DFT results

Crystal, Space group, Method, min. pitch of two adjacent waveguides operating at 633 nm [nm]
In2TiO5, Pnma, "MPB, on r2SCAN with the gap of HSE06", 908
Ba2LuTaO6, Fm-3m, "MPB, on r2SCAN with the gap of HSE06", 1082
ordered Zr₀.₇₅Ti₀.₂₅GeO₃, Pm, "MPB, on r2SCAN with the gap of HSE06", 884
AlTaO4, Pbcn, "MPB, on r2SCAN with the gap of HSE06", 996